Simulation summary

We ran MACE-MPA-0 (machine-learned potential) on the platinum nickel silicide PtNi2Si6 (I4/mmm) and found that its C44 is 27.64 GPa, its Poisson's ratio (Hill) is 0.401, its polycrystalline longitudinal sound velocity is 5.576 km/s, its vt (polycrystal) is 2.270 km/s and its Debye temperature from elastic constants is 314.1 K.
We ran MACE-MPA-0 (machine-learned potential) on CaCo2Sn7 (I4/mmm) and found that its C44 is 17.78 GPa, its Poisson's ratio (Hill) is 0.330, its polycrystalline longitudinal sound velocity is 3.707 km/s, its vt (polycrystal) is 1.869 km/s and its Debye temperature from elastic constants is 220.9 K.
We ran PET-OMAD-S (machine-learned potential) on SrRh6Sn3P (P-6m2) and found that its C44 is 83.02 GPa, its Poisson's ratio (Hill) is 0.316, its polycrystalline longitudinal sound velocity is 4.962 km/s, its vt (polycrystal) is 2.574 km/s and its Debye temperature from elastic constants is 333.4 K.
When the vanadium palladium germanide VPd7Ge2 (I4/mmm) is calculated with MACE-MPA-0 (machine-learned potential), the C44 is 60.66 GPa, the Poisson's ratio (Hill) is 0.336, the polycrystalline longitudinal sound velocity is 4.608 km/s, the vt (polycrystal) is 2.288 km/s and the Debye temperature from elastic constants is 303.4 K.
When In2PbC (P63/mmc) (on the lattice of In2SnC) is calculated with PET-OMAD-S (machine-learned potential), the C44 is 21.64 GPa, the Poisson's ratio (Hill) is 0.318, the polycrystalline longitudinal sound velocity is 3.646 km/s, the vt (polycrystal) is 1.885 km/s and the Debye temperature from elastic constants is 232.4 K.
When V7Cr6 (R-3m) is calculated with MACE-MPA-0 (machine-learned potential), the C44 is 57.81 GPa, the Poisson's ratio (Hill) is 0.345, the polycrystalline longitudinal sound velocity is 6.324 km/s, the vt (polycrystal) is 3.075 km/s and the Debye temperature from elastic constants is 439.4 K.
When Fe2Li2Sr3O5Se2 (I4/mmm) is calculated with PET-OMat-S (machine-learned potential), the C44 is 46.17 GPa, the Poisson's ratio (Hill) is 0.256, the polycrystalline longitudinal sound velocity is 5.316 km/s, the vt (polycrystal) is 3.045 km/s and the Debye temperature from elastic constants is 400.3 K.
We ran PET-OMAD-S (machine-learned potential) on NbPt5Cu2 intermetallic (I4/mmm) and found that its C44 is 117.9 GPa, its Poisson's ratio (Hill) is 0.322, its polycrystalline longitudinal sound velocity is 4.436 km/s, its vt (polycrystal) is 2.275 km/s and its Debye temperature from elastic constants is 312.4 K.